Calculated properties

EuHfS3 (Pnma) was studied in HSE06 hybrid DFT, where its computed least direct gap equals 1.22 eV.
InOCl (R3m) was studied in r²SCAN+rVV10, where its shear modulus equals 25 GPa and its Young's modulus equals 66 GPa.
V4AlC3 MAX phase (P63/mmc) was studied in r2SCAN meta-GGA, where its volume equals 10.4 Å³ per atom.
Ga12O17 (P-1) was studied in HSE06 hybrid DFT, where its computed band gap equals 3.25 eV.
Within a search for surface states (r²SCAN+rVV10), InZnAgTe3 (Cm) (remark: may differ on a face or cut of like energy; a narrow gap among heavy atoms, without spin-orbit coupling) is found to have a computed semilocal surface band gap of 0.56 eV.
Zr3CsSe6 (Cm) was studied in r2SCAN meta-GGA, where its bulk modulus equals 24 GPa.
Within r2SCAN meta-GGA, Zr2NiSi4SbTe (I4mm) is found to have a computed band gap of 0.00 eV.
Rh3BO6 (Pnma) was studied in r2SCAN meta-GGA, where its density equals 7.05 g/cm³, its energy above competing phases equals 43 meV/atom and its cohesive energy equals 5.24 eV/atom.